DFT results

A phosphorus dopant on an antimony site (next to 3 Cd and 1 Sb) in triclinic Cd3Tl2Sb3 (space group P-1) (substituted fraction x = 1/12) was studied in HSE, where its calculated largest gap near E_F equals 0.399 eV and its calculated occupied-unoccupied gap equals 0.399 eV.